Calculated properties

Formula	Case	Method	Remark	Result
slab model of the tetragonal ZrO2 (101) surface (P42/nmc, free-standing, 6 cation layers)	indexed on a 3.6 × 3.6 × 5.2 Å cell, with 2 H2O taken up on each face, doped with 2 N for O and 1 O vacancy per 45 Å² cell, dopants in the second cation layer	PBEsol on r2SCAN+rVV10 geometries	not checked against measurements; includes a lasting rearrangement of the host	nitrogen incorporation energy with uptake of NH3 and release of H2O 2.236 eV per N
free-standing (001) slab of monoclinic (P21/c) Hf0.5Zr0.5O2 with 6 cation layers	Hf and Zr in alternate planes, 2×1 cell, bare, doped with 1 N for O and 1 F for O per 53 Å² cell, dopants in the middle layers	r2SCAN+rVV10	not checked against measurements	N substitution energy, HF and NH3 consumed and H2O produced 1.854 eV per N
self-supporting (101)-cut sheet of tetragonal anatase (I41/amd) TiO2 made up of 6 layers of cations	2×1, no adsorbates, 2 N_O + 1 V_O / 39 Å², dopants in cation layer 2 counted from the surface	PBEsol on r2SCAN+rVV10 geometries	not checked against measurements	nitrogen incorporation energy with uptake of NH3 and release of H2O 2.402 eV per N; dopant-induced shift in the vacuum-level step ΔE_vac (dopant side minus far side) -0.07 eV
freestanding HfO2 membrane with (010) faces and 6 cation layers, derived from the polar oIII polymorph (Pca2_1)	polar axis c, 2×1 cell, bare, doped with 2 N for O and 1 O vacancy per 53 Å² cell, dopants in the middle layers	one-shot HSE06 on r2SCAN+rVV10 orbitals and geometries	not checked against measurements; the doped film is only metastable; includes a rearrangement of a face	nitrogen incorporation energy with uptake of NH3 and release of H2O 2.568 eV per N